InGaSSe [R3m], sheet, 1 layer by PBE+D3(BJ) (remark: doubtful) -> ionization energy 5.91 eV
Hf4Ti3IrSi8 [Pm], neutral Hf-on-Ti antisite (site 1 of 3), 32-atom cell by DFT (r2SCAN) -> average outward displacement of the defect's nearest neighbors 0.046 Å, largest displacement magnitude among host-lattice atoms 0.061 Å
wurtzite BP [P63mc], (11-20) surface, 7.9 Å film by DFT (LDA) -> ⟨dNN⟩ 1.891 Å, z_max − z_min of the slab's atomic positions 6.443 Å, shortest interatomic contact 1.844 Å
stishovite (O2Si) [P42/mnm, tetragonal], (001)-oriented surface, 8.1 Å slab by DFT-PBEsol -> surface formation energy 2.79 J/m²; vs measured: O2Si (phase not stated): mean surface energy = 0.307 J/m² (silica)
monoclinic PtS4Sn [P2/m, monoclinic] by PBE+D3(BJ) -> average interlayer distance d 5.283 Å
tetragonal Pb2SSe [P4/nmm, tetragonal], (100)-oriented surface, 4.3 Å slab by DFT (LDA) -> ionization energy 4.94 eV
trigonal CHfMoN [P3m1, trigonal], (11-20)-oriented surface, 8.9 Å slab by DFT-PBEsol -> surface formation energy 2.93 J/m²
orthorhombic Al2GaN3 [Cmc21, orthorhombic], lead-for-gallium substitution (Pb_Ga), substituted fraction x = 1/4 by DFT-PBEsol -> length of lattice vector a 3.175 Å, cell length b 16.61 Å, unit cell dimension c 5.141 Å, average distance from the impurity site to the 4 nearest atoms 2.223 Å, lattice volume change on a per-atom basis 4.986 %
SrCeO3 [P3m1], (11-20) surface, 7.7 Å film by SCAN (remark: doubtful: it includes the strain energy of another functional's geometry) -> surface formation energy 0.93 J/m²
FeCo2Ni2 [C2/m] by MACE-MPA-0 (machine-learned potential) -> lowest ω_opt(Γ) (< 0 if imaginary) 137.6 cm-1
t-HfO2, lanthanum-for-hafnium substitution (La_Hf), substituted fraction x = 1/8 by DFT-PBEsol -> length of lattice vector a 3.633 Å, unit cell dimension c 5.271 Å, average distance from the impurity site to the 4 nearest atoms 2.411 Å, lattice volume change on a per-atom basis 7.458 %
Na2Ag3Cl5 [C2/m] by DFT-PBEsol -> lowest ω_opt(Γ) (< 0 if imaginary) 40.61 cm-1
orthorhombic AsGaIn2Sb2 [Imm2, orthorhombic], (010)-oriented surface, 6.7 Å slab by rVV10 (remark: doubtful: it includes the strain energy of another functional's geometry) -> surface formation energy 0.57 J/m²
rutile TiO2 [P42/mnm], (110) surface, 13.1 Å film by DFT-PBE -> surface formation energy 0.34 J/m²; vs measured: TiO2 (rutile, P42/mnm): mean surface energy = 2.2 J/m² (anhydrous surface)
tetragonal BaCaCl2F2 [P4mm, tetragonal], oxygen-for-fluorine substitution (O_F), substituted fraction x = 1/8 by DFT (LDA) -> total magnetic moment per cell 1 Bohr magnetons, maximum spin magnetic moment on a single atom 0.629 Bohr magnetons
Mo5As4 [I4/m], neutral Mo vacancy (12-fold site), 27-atom cell by DFT-PBEsol -> density of states within about 0.4 eV of the Fermi energy 0.584 states/eV per atom
orthorhombic B2FeNi [Amm2, orthorhombic], (010)-oriented surface, 5.6 Å slab by BLYP (remark: doubtful: it includes the strain energy of another functional's geometry) -> surface formation energy 2.18 J/m²
monoclinic GeN4SiZn2 [Pc, monoclinic] by DFT-PBE -> electron effective mass 0.25 mₑ
orthorhombic SiSn [Pmma, orthorhombic], (100)-oriented surface, 8.4 Å slab, dangling bonds saturated with H by PBE+D3(BJ) -> calculated VBM–CBM gap 1.06 eV
NiSi2 [Fm-3m], (110) surface, 13.5 Å film by revPBE -> E_vac − EF 4.51 eV; vs measured: NiSi2 (Fm-3m): work function = 5.03 eV
trigonal Pb2Se3Sn [P-3m1, trigonal], neutral tin vacancy (V_Sn), vs. pure elements, 24 atoms/cell by LAK (remark: doubtful: it includes the strain energy of another functional's geometry) -> formation energy E_f 1.08 eV
hexagonal AlCNbTi [P-6m2, hexagonal] by DFT (r2SCAN) -> length of lattice vector a 3.068 Å, unit cell dimension c 13.88 Å
ZnCdSe2O6 [P21/c] by PBE+D3 -> electron effective mass 0.66 mₑ
NaAg2 [Fd-3m], neutral H interstitial, 24-atom cell by DFT (r2SCAN) -> density of states within about 0.4 eV of the Fermi energy 0.261 states/eV per atom